Calculated properties

free-standing SnO2 in the rutile structure (P42/mnm, (110) slab, thickness = 6 cation layers), 2 × 1 lateral cell, no adsorbates, 2 N-for-O substitutions and 1 O vacancy per 43 Å² of cell area, dopants in the outermost cation plane by r2SCAN+rVV10 (remark: not checked against measurements) => average bond-vector distortion on doping, cation layer 1 counted from the dopant side 0.41 Å, average bond-vector distortion on doping, cation layer 2 counted from the dopant side 0.06 Å, average bond-vector distortion on doping, cation layer 3 counted from the dopant side 0.03 Å, average bond-vector distortion on doping, cation layer 4 counted from the dopant side 0.01 Å, average bond-vector distortion on doping, cation layer 5 counted from the dopant side 0.01 Å, average bond-vector distortion on doping, cation layer 6 counted from the dopant side 0.01 Å
unsupported 6-cation-layer (111) slab cleaved from ferroelectric o-ZrO2 (Pca21), P ∥ c, 1×2 supercell of area 92 Å², 2 OH⁻/H⁺ adsorbate pairs on the +/− polar faces, 2 La on Zr sites plus 1 V_O, dopants in the first cation layer at the − face by r2SCAN+rVV10 (remark: not checked against measurements; includes a lasting rearrangement of the host) => dopant-induced mean bond-vector change of cation layer 1 (layers counted from the polarization's positive face) 0.00 Å, dopant-induced mean bond-vector change of cation layer 2 (layers counted from the polarization's positive face) 0.00 Å, dopant-induced mean bond-vector change of cation layer 3 (layers counted from the polarization's positive face) 0.01 Å, dopant-induced mean bond-vector change of cation layer 4 (layers counted from the polarization's positive face) 0.02 Å, dopant-induced mean bond-vector change of cation layer 5 (layers counted from the polarization's positive face) 0.10 Å, dopant-induced mean bond-vector change of cation layer 6 (layers counted from the polarization's positive face) 0.47 Å
vacuum-separated Hf0.5Zr0.5O2 (-111) slab containing 6 cation layers and constructed from the monoclinic structure (space group P21/c), Hf and Zr in alternate planes, with 2 H2O taken up on each face, doped with 2 Gd for Hf and 1 O vacancy per 44 Å² cell, dopants in the second cation layer at the face with the higher vacuum level before doping by r2SCAN+rVV10 (remark: not checked against measurements; sensitive to the arrangement of H) => mean doping-induced bond-vector change in cation layer 1 from the face with the higher pre-doping vacuum level 0.49 Å, mean doping-induced bond-vector change in cation layer 2 from the face with the higher pre-doping vacuum level 0.48 Å, mean doping-induced bond-vector change in cation layer 3 from the face with the higher pre-doping vacuum level 0.20 Å, mean doping-induced bond-vector change in cation layer 4 from the face with the higher pre-doping vacuum level 0.10 Å, mean doping-induced bond-vector change in cation layer 5 from the face with the higher pre-doping vacuum level 0.05 Å, mean doping-induced bond-vector change in cation layer 6 from the face with the higher pre-doping vacuum level 0.04 Å
free-standing (101)-oriented anatase TiO2 film (I41/amd, 6 cation layers thick), 2×1 cell, bare, 1 Al on Ti sites and 1 F on O sites per 39 Å² cell, dopants in the middle layers by r2SCAN+rVV10 (remark: not checked against measurements) => mean Δ bond vector, doped vs undoped, cation layer 1 from the surface, symmetrized over both faces 0.01 Å, mean Δ bond vector, doped vs undoped, cation layer 2 from the surface, symmetrized over both faces 0.02 Å, mean Δ bond vector, doped vs undoped, cation layer 3 from the surface, symmetrized over both faces 0.07 Å
vacuum-separated Hf0.5Zr0.5O2 (-111) slab containing 6 cation layers and constructed from the monoclinic structure (space group P21/c), Hf and Zr in alternate planes, with 2 H2O taken up on each face, doped with 2 La for Hf and 1 O vacancy per 44 Å² cell, dopants in the middle layers by r2SCAN+rVV10 (remark: not checked against measurements; sensitive to the arrangement of H) => mean doping-induced bond-vector change in cation layer 1 from the face with the higher pre-doping vacuum level 0.02 Å, mean doping-induced bond-vector change in cation layer 2 from the face with the higher pre-doping vacuum level 0.04 Å, mean doping-induced bond-vector change in cation layer 3 from the face with the higher pre-doping vacuum level 0.24 Å, mean doping-induced bond-vector change in cation layer 4 from the face with the higher pre-doping vacuum level 0.64 Å, mean doping-induced bond-vector change in cation layer 5 from the face with the higher pre-doping vacuum level 0.18 Å, mean doping-induced bond-vector change in cation layer 6 from the face with the higher pre-doping vacuum level 0.10 Å
vacuum-separated HfO2 (-111) slab containing 6 cation layers and constructed from the monoclinic structure (space group P21/c), clean, 1 La in place of Hf plus 1 F in place of O per 44 Å² surface cell, dopants in the second cation layer by r2SCAN+rVV10 (remark: not checked against measurements) => average bond-vector distortion on doping, cation layer 1 counted from the dopant side 0.09 Å, average bond-vector distortion on doping, cation layer 2 counted from the dopant side 0.26 Å, average bond-vector distortion on doping, cation layer 3 counted from the dopant side 0.10 Å, average bond-vector distortion on doping, cation layer 4 counted from the dopant side 0.03 Å, average bond-vector distortion on doping, cation layer 5 counted from the dopant side 0.01 Å, average bond-vector distortion on doping, cation layer 6 counted from the dopant side 0.01 Å
unsupported 6-cation-layer (100) slab cleaved from ferroelectric o-ZrO2 (Pca21), polarization ∥ c, clean 1 × 2 supercell (51 Å²), 1 Sn in place of Zr, outermost cation layer by r2SCAN+rVV10 (remark: not checked against measurements; the doped film is only metastable) => average bond-vector distortion on doping, cation layer 1 counted from the dopant side 0.12 Å, average bond-vector distortion on doping, cation layer 2 counted from the dopant side 0.08 Å, average bond-vector distortion on doping, cation layer 3 counted from the dopant side 0.02 Å, average bond-vector distortion on doping, cation layer 4 counted from the dopant side 0.01 Å, average bond-vector distortion on doping, cation layer 5 counted from the dopant side 0.01 Å, average bond-vector distortion on doping, cation layer 6 counted from the dopant side 0.01 Å
a free-standing (101) film of 6 cation layers cut from anatase (I41/amd) TiO2, 2×1 cell, bare, doped with 2 In for Ti and 1 O vacancy per 39 Å² cell, dopants in the middle layers by r2SCAN+rVV10 (remark: not checked against measurements) => mean Δ bond vector, doped vs undoped, cation layer 1 from the surface, symmetrized over both faces 0.02 Å, mean Δ bond vector, doped vs undoped, cation layer 2 from the surface, symmetrized over both faces 0.07 Å, mean Δ bond vector, doped vs undoped, cation layer 3 from the surface, symmetrized over both faces 0.29 Å
free-standing (101)-oriented anatase TiO2 film (I41/amd, 6 cation layers thick), p(2×1), clean surfaces, 2 Gd on Ti sites plus 1 O vacancy per 39 Å², dopants one cation layer below the surface by r2SCAN+rVV10 (remark: not checked against measurements) => average bond-vector distortion on doping, cation layer 1 counted from the dopant side 0.42 Å, average bond-vector distortion on doping, cation layer 2 counted from the dopant side 0.79 Å, average bond-vector distortion on doping, cation layer 3 counted from the dopant side 0.28 Å, average bond-vector distortion on doping, cation layer 4 counted from the dopant side 0.07 Å, average bond-vector distortion on doping, cation layer 5 counted from the dopant side 0.03 Å, average bond-vector distortion on doping, cation layer 6 counted from the dopant side 0.01 Å
a free-standing (0001) film of 6 cation layers cut from hexagonal (P-3m1) La2O3, indexed on a 3.9 × 3.9 × 6.1 Å cell, 2×2 cell, bare, doped with 1 Sc for La per 53 Å² cell, dopants in the outermost cation layer by r2SCAN+rVV10 (remark: not checked against measurements; includes a lasting rearrangement of the host) => average bond-vector distortion on doping, cation layer 1 counted from the dopant side 1.63 Å, average bond-vector distortion on doping, cation layer 2 counted from the dopant side 0.50 Å, average bond-vector distortion on doping, cation layer 3 counted from the dopant side 0.09 Å, average bond-vector distortion on doping, cation layer 4 counted from the dopant side 0.05 Å, average bond-vector distortion on doping, cation layer 5 counted from the dopant side 0.03 Å, average bond-vector distortion on doping, cation layer 6 counted from the dopant side 0.03 Å
unsupported 6-cation-layer (100) slab cleaved from ferroelectric o-Hf0.5Zr0.5O2 (Pca21), P ∥ c, alternating Hf/Zr planes, 1×2 supercell, unpassivated, 1 Zn_Hf + 1 V_O per 51 Å² cell, dopants in the topmost cation layer of the face with the lower pre-doping vacuum level by r2SCAN+rVV10 (remark: not checked against measurements) => mean doping-induced bond-vector change in cation layer 1 from the face with the higher pre-doping vacuum level 0.01 Å, mean doping-induced bond-vector change in cation layer 2 from the face with the higher pre-doping vacuum level 0.01 Å, mean doping-induced bond-vector change in cation layer 3 from the face with the higher pre-doping vacuum level 0.02 Å, mean doping-induced bond-vector change in cation layer 4 from the face with the higher pre-doping vacuum level 0.09 Å, mean doping-induced bond-vector change in cation layer 5 from the face with the higher pre-doping vacuum level 0.25 Å, mean doping-induced bond-vector change in cation layer 6 from the face with the higher pre-doping vacuum level 0.61 Å
vacuum-separated ZrO2 (-111) slab containing 6 cation layers and constructed from the monoclinic structure (space group P21/c), Zr-site Ca doping in the second metal layer, 1 Ca and 1 vacant O site per 44 Å² of film, uncapped by r2SCAN+rVV10 (remark: not checked against measurements; includes a move of the O vacancy to the surface) => average bond-vector distortion on doping, cation layer 1 counted from the dopant side 0.82 Å, average bond-vector distortion on doping, cation layer 2 counted from the dopant side 0.38 Å, average bond-vector distortion on doping, cation layer 3 counted from the dopant side 0.16 Å, average bond-vector distortion on doping, cation layer 4 counted from the dopant side 0.09 Å, average bond-vector distortion on doping, cation layer 5 counted from the dopant side 0.05 Å, average bond-vector distortion on doping, cation layer 6 counted from the dopant side 0.04 Å
free-standing (101) slab of tetragonal (P42/nmc) ZrO2 with 6 cation layers, indexed on a 3.6 × 3.6 × 5.2 Å cell, with 2 H2O taken up on each face, doped with 1 Si for Zr per 45 Å² cell, dopants in the second cation layer by r2SCAN+rVV10 (remark: not checked against measurements) => average bond-vector distortion on doping, cation layer 1 counted from the dopant side 0.54 Å, average bond-vector distortion on doping, cation layer 2 counted from the dopant side 0.34 Å, average bond-vector distortion on doping, cation layer 3 counted from the dopant side 0.18 Å, average bond-vector distortion on doping, cation layer 4 counted from the dopant side 0.06 Å, average bond-vector distortion on doping, cation layer 5 counted from the dopant side 0.02 Å, average bond-vector distortion on doping, cation layer 6 counted from the dopant side 0.02 Å
unsupported 6-cation-layer (010) slab cleaved from ferroelectric o-Hf0.5Zr0.5O2 (Pca21), polar axis c, alternating Hf and Zr cation planes, 2×1 surface supercell, unpassivated, 1 Sr_Hf + 1 V_O per 53 Å² cell, dopants in the middle layers by r2SCAN+rVV10 (remark: not checked against measurements; includes a lasting rearrangement of the host) => mean Δ bond vector, doped vs undoped, cation layer 1 from the surface, symmetrized over both faces 0.15 Å, mean Δ bond vector, doped vs undoped, cation layer 2 from the surface, symmetrized over both faces 0.28 Å, mean Δ bond vector, doped vs undoped, cation layer 3 from the surface, symmetrized over both faces 0.21 Å
a free-standing (001) film of 6 cation layers cut from polar orthorhombic (Pca21) ZrO2, polar axis c, 1×2 cell, with 2 × (OH⁻ added on the positive face and H⁺ added on the negative face), doped with 1 Hf for Zr per 53 Å² cell, dopants in the middle layers by r2SCAN+rVV10 (remark: not checked against measurements) => dopant-induced mean bond-vector change of cation layer 1 (layers counted from the polarization's positive face) 0.00 Å, dopant-induced mean bond-vector change of cation layer 2 (layers counted from the polarization's positive face) 0.00 Å, dopant-induced mean bond-vector change of cation layer 3 (layers counted from the polarization's positive face) 0.01 Å, dopant-induced mean bond-vector change of cation layer 4 (layers counted from the polarization's positive face) 0.01 Å, dopant-induced mean bond-vector change of cation layer 5 (layers counted from the polarization's positive face) 0.01 Å, dopant-induced mean bond-vector change of cation layer 6 (layers counted from the polarization's positive face) 0.00 Å
a free-standing (001) film of 6 cation layers cut from antipolar orthorhombic (Pbca) ZrO2, indexed on a 10.1 × 5.3 × 5.1 Å cell, bare, doped with 1 Al for Zr and 1 interstitial H per 53 Å² cell, dopants in the outermost cation layer by r2SCAN+rVV10 (remark: not checked against measurements) => average bond-vector distortion on doping, cation layer 1 counted from the dopant side 0.23 Å, average bond-vector distortion on doping, cation layer 2 counted from the dopant side 0.05 Å, average bond-vector distortion on doping, cation layer 3 counted from the dopant side 0.01 Å, average bond-vector distortion on doping, cation layer 4 counted from the dopant side 0.01 Å, average bond-vector distortion on doping, cation layer 5 counted from the dopant side 0.00 Å, average bond-vector distortion on doping, cation layer 6 counted from the dopant side 0.00 Å